Simulation summary

When an O atom (bonded to 1 Ga and 3 Zn; 3.87 Å from the defect) at interstitial H (charge +1; as a hydroxyl; nearest metals Ga at 2.4 Å, Zn at 2.5 Å, Zn at 2.6 Å, Zn at 2.8 Å and Ga at 2.9 Å) in In-Ga-Zn oxide (amorphous, 1:1:2 metal atomic ratio) is calculated with r2SCAN (remark: not checked against measurements; a learned potential made the glass; without the cell's charged background, about 0.2 eV higher per unit of positive charge; with the core hole its sign may differ), the initial-state O 1s core-level shift (CLS) from the mean O binding energy in the defect-free film is -0.04 eV and the ΔE<sub>B</sub>(O 1s, initial state) with respect to the same site in the defect-free cell is 0.13 eV.

We ran optB88-vdW//PBE0-D3(BJ) on the gas-phase reaction SiF3CH3 → SiF2CH2 + HF (remark: not checked against measurements) and found that its enthalpy change for the reaction at 298 K is 416.6 kJ mol⁻¹.

We ran r2SCAN on an O atom (bonded to 1 Ga and 3 Zn; 2.72 Å from the defect) at an O vacancy holding one H (charge -1; as H on metal; the missing O was bonded to 1 In, 1 Ga and 2 Zn; nearest metals Zn at 1.6 Å, In at 1.6 Å, Zn at 2.1 Å, Zn at 2.4 Å and Ga at 2.9 Å) in In-Ga-Zn oxide (amorphous, 1:1:4 metal atomic ratio) (remark: not checked against measurements; a learned potential made the glass; it may ionize in a larger cell; metals trap two of the electrons, and in HSE06 such forms are almost never as stable as charge +1; without the cell's charged background, about 0.2 eV higher per unit of positive charge; with the core hole its sign may differ) and found that its initial-state O 1s core-level shift (CLS) from the mean O binding energy in the defect-free film is 0.65 eV and its ΔE<sub>B</sub>(O 1s, initial state) with respect to the same site in the defect-free cell is -0.03 eV.

We ran PBEsol on rescaled r²SCAN geometries on a freestanding NW (wire axis ∥ [110], D = 0.48 nm) of Cu in No. 225 (4 atoms per repeat) and found that its electronic density of states at the Fermi energy, N(E<sub>F</sub>) is 0.278 states/(eV atom).

When the gas-phase dissociative electron attachment e⁻ + Ir(C5Me5)(C2H4) → Ir(C5Me5)⁻ + C2H4 is calculated with ωB97M-V//ωB97X-D3(BJ) (remark: not checked against measurements), the 0 K thermochemical threshold energy is 2.07 eV.

We ran PBEsol ΔSCF on r²SCAN+rVV10 geometries on a surface O atom (bonded to 2 Al, and to Zr of the adsorbate; accepting an H bond from O; level with the adsorbate-free surface's top heavy atom) beside the adsorbed product of the step O-H* + ZrCp(NMe2)3 → O-Zr(C5H5)(NMe2)2* + HNMe2 on α-Al<sub>2</sub>O<sub>3</sub> (0001) (hydroxylated, bridging OH: 15.3 nm⁻²) (coverage 0.73 per nm²) (remark: its lab check passed, but had no case like this; the product may have lower forms) and found that its O 1s XPS binding energy referred to the vacuum level of the surface before adsorption and calibrated to a single measured peak is 533.50 eV and its O 1s chemical shift referenced to the substrate's own O 1s line is -0.84 eV.

We ran ωB97M-V//PBE0-D3(BJ) on the gas-phase reaction LaBr2 → LaBr + Br (remark: not checked against measurements; spin-contaminated; a ground state's spin is unsure) and found that its ΔH<sub>diss</sub>(298 K) of the bond is 435.0 kJ mol⁻¹, its reaction Gibbs energy, Δ<sub>r</sub>G, at T = 298 K and p = 1 bar is 404 kJ mol⁻¹, its reaction Gibbs energy, Δ<sub>r</sub>G, at T = 500 K and p = 1 bar is 381 kJ mol⁻¹ and its reaction Gibbs energy, Δ<sub>r</sub>G, at T = 700 K and p = 1 bar is 359 kJ mol⁻¹.

We ran r²SCAN+rVV10 on rock-salt AlN doped with 4.17 at.% La (cation basis) (stress-free, one quasi-random Al46La2N48 cell) and found that its volume per cation is 17.42 Å3.

When gaseous AlH(NH2) (name: amidohydridoaluminium) is calculated with ωB97X-D3(BJ), the Hirshfeld charge on Al is 0.34 e, the q<sub>Hirshfeld</sub>(terminal H on central Al) is -0.15 e, the Hirshfeld group charge q(NH2) of the amido ligand is -0.19 e, the spin population (Hirshfeld) of the aluminum atom is 0.83, the unpaired spin population on the terminal H of the central Al from Hirshfeld analysis is 0.11 and the Hirshfeld spin on NH2 is 0.06.

We ran PBEsol on HSE06 geometries on Hf on In's site next to interstitial O in InGaZnO4 in P2/m (Ga and Zn ordered in rows, charge +2, spin 1/2, on the In site with 6 O at a mean 2.19 Å, about Cs symmetry, nucleus: Hf with 7 O at 2.04 to 2.30 Å, part of the defect, 2.3 Å from the atom with the most spin) and found that its Voronoi spin population of the atom is -0.005 electrons.

When thermal ALD of ruthenium on Ru(0001) with [RuCl2(CO)3]2 as the precursor, followed by O2 and then NH3 (doses: 10 Pa for 2 s then 100 Pa for 10 s then 100 Pa for 10 s, with 5 s purges) is calculated with a mean-field microkinetic model on rev-vdW-DF2 (worse than guessing on published processes) (remark: this model missed its lab check; the model has no sink for the precursor's carbon, so any that stays limits growth; no growth of Ru, with solid RuO2 favoured; that may be false, as this functional puts deposition too far uphill), the net number of Ru atoms deposited per unit area per cycle at 100 °C is 0.00 atoms/nm², the net number of Ru atoms deposited per unit area per cycle at 200 °C is 0.00 atoms/nm² and the net number of Ru atoms deposited per unit area per cycle at 300 °C is 0.00 atoms/nm².

When the reaction of adsorbed Al(CH<sub>3</sub>CH(CH<sub>2</sub>)CH<sub>3</sub>)3 with adsorbed IrCl(CO)<sub>3</sub> to give adsorbed Al(CH<sub>3</sub>CH(CH<sub>2</sub>)CH<sub>3</sub>)3Cl and Ir(CO)<sub>3</sub> on the Al/Ir-terminated (110) surface of IrAl is calculated with rev-vdW-DF2 (remark: this method puts whole depositions too far uphill; a bond is so stretched that an adsorbate may be little more than its pieces), the reaction energy E<sub>rxn</sub>, non-interacting separate adsorbates is -0.38 eV.

When Cl substituting for Al at the Σ5 (210)[001] symmetric tilt grain boundary in CsCl-type NiAl (5.45 solute atoms per nm²) is calculated with r2SCAN, the closest Cl-Ni approach is 2.25 Å, the Bader charge on the chlorine solute is -0.60 e and the expansion normal to the boundary relative to the clean boundary is 0.32 Å.

We ran r²SCAN with spin–orbit coupling + Boltzmann transport with a constant mean free path on Ni<sub>4</sub>ZrP<sub>2</sub> in No. 136 (r2SCAN structure) (remark: the same calculation in r2SCAN missed its lab check) and found that its ordinary Hall coefficient R<sub>0</sub> at 295 K in a weak field parallel to a (negative for electron-like carriers) is 0.776 ×10⁻¹⁰ m³/C, its R<sub>H</sub> (ordinary, B → 0, B ∥ c, T = 295 K, negative if electron-like) is -0.097 ×10⁻¹⁰ m³/C and its ordinary Hall effect (OHE) coefficient averaged over orientations at 295 K (weak field, negative for electrons) is 0.485 ×10⁻¹⁰ m³/C.

We ran ωB97M-V//ωB97X-D3(BJ) on the gas-phase dissociative ionization e⁻ + GeMe2Et → GeMe2 + C2H5⁺ + 2 e⁻ (remark: not checked against measurements; a structure keeps a stray imaginary mode) and found that its 0 K thermochemical threshold energy is 9.83 eV.

When an M-phase (P21/c) Hf<sub>0.5</sub>Zr<sub>0.5</sub>O<sub>2</sub> (111) film with 5 layers of metal ions and vacuum on both sides (Hf and Zr in alternate planes, with 3 NH3 taken up on each face per 49 Å² cell) is calculated with one-shot HSE06 on r²SCAN+rVV10 orbitals and geometries (remark: not checked against measurements; sensitive to the arrangement of H; the k-mesh can miss a band edge), the bulk-based electron affinity of the surface with the higher vacuum level is 0.38 eV and the EA (bulk band edge, lower-vacuum-level surface) is -0.22 eV.